DFT results

When N hopping between interstitial positions in Ru (P6₃/mmc) (in the slowest direction, within the (001) plane) is calculated with r2SCAN + harmonic transition-state theory (remark: this method missed its lab check on diffusivities), the log10 of the diffusivity in m²/s (100 °C) is -22.7, the log10 of the diffusivity in m²/s (400 °C) is -15.4, the log10 of the diffusivity in m²/s (800 °C) is -12.0, the activation energy of diffusion (Arrhenius slope at 400 °C) is 1.21 eV and the log10 of the diffusion prefactor D0 in m²/s (400 °C) is -6.3. When H hopping between interstitial positions in TiAl₃ (I4/mmm) (no tunneling, in the slowest direction, along [001]) is calculated with r2SCAN + harmonic transition-state theory (remark: not checked against measurements), the log10 of the diffusivity in m²/s (100 °C) is -18.4, the log10 of the diffusivity in m²/s (400 °C) is -12.4, the log10 of the diffusivity in m²/s (800 °C) is -9.8, the activation energy of diffusion (Arrhenius slope at 400 °C) is 0.97 eV and the log10 of the diffusion prefactor D0 in m²/s (400 °C) is -5.2.